First-principles data

| formula | theory | nearest-neighbour distance to Si at the preferred adsorption site [Å] | adatom height at the lowest-energy site, relative to the outermost atom of the clean surface [Å] | QTAIM (Bader) charge at the minimum-energy site [e] | adatom spin moment magnitude (Hirshfeld) at the preferred adsorption site [μB] |
|---|---|---|---|---|---|
| lone F adatom on pristine Si(100) (asymmetric dimers, p(2×2) periodicity) | r²SCAN+rVV10 | 1.61 | 1.20 | -0.88 | 0.00 |